{"formula": "La2NiP2", "sg": "P63/mmc", "xc": "DFT (PBEsol)", "shear modulus [GPa]": 48, "Young's modulus [GPa]": 124}
{"formula": "CoTi2O2(PO4)2", "sg": "P21/c", "xc": "r²SCAN+U", "shear modulus [GPa]": 57, "Young's modulus [GPa]": 145}
{"formula": "Dy9B5S21", "sg": "R3", "xc": "r2SCAN meta-GGA", "shear modulus [GPa]": 33, "Young's modulus [GPa]": 87}
{"formula": "lacunar spinel GaV4Se8", "sg": "F-43m", "xc": "r2SCAN meta-GGA", "shear modulus [GPa]": 42, "Young's modulus [GPa]": 105}
{"formula": "Ta3W5", "sg": "R-3m", "xc": "r2SCAN meta-GGA", "shear modulus [GPa]": 103, "Young's modulus [GPa]": 275}
{"formula": "Sc3Zn3O", "sg": "Fd-3m", "xc": "r2SCAN meta-GGA", "shear modulus [GPa]": 83, "Young's modulus [GPa]": 199}
{"formula": "CsSbAsS4", "sg": "P-1", "xc": "r²SCAN+rVV10", "shear modulus [GPa]": 12, "Young's modulus [GPa]": 30}
{"formula": "Pd3Te4", "sg": "C2/m", "xc": "r2SCAN meta-GGA", "shear modulus [GPa]": 24, "Young's modulus [GPa]": 66}
{"formula": "LiSbO3", "sg": "Pnna", "xc": "r2SCAN meta-GGA", "shear modulus [GPa]": 71, "Young's modulus [GPa]": 177}
{"formula": "PbFCl-type SmOCl", "xc": "r2SCAN meta-GGA", "shear modulus [GPa]": 41, "Young's modulus [GPa]": 106}
{"formula": "Ca3MnO4", "sg": "C2/m", "xc": "r2SCAN meta-GGA", "shear modulus [GPa]": 72, "Young's modulus [GPa]": 181}
{"formula": "Ca4MgPb3", "sg": "I4/mcm", "xc": "r2SCAN meta-GGA", "shear modulus [GPa]": 17, "Young's modulus [GPa]": 43}
{"formula": "GaSb", "sg": "I4/mmm", "measured": "GaSb (phase not stated): shear modulus 34.2 GPa (isotropic average); GaSb (sphalerite, F-43m): Young's modulus 76 GPa", "xc": "r2SCAN meta-GGA", "shear modulus [GPa]": 23, "Young's modulus [GPa]": 60}
{"formula": "Bi4MnFe3O12", "sg": "P1", "xc": "r²SCAN+U", "shear modulus [GPa]": 46, "Young's modulus [GPa]": 120}
{"formula": "Mo9NiSi6", "sg": "Cm", "xc": "r²SCAN+rVV10", "shear modulus [GPa]": 106, "Young's modulus [GPa]": 279}
{"formula": "YSc3S6", "sg": "R-3", "xc": "r²SCAN+rVV10", "shear modulus [GPa]": 28, "Young's modulus [GPa]": 75}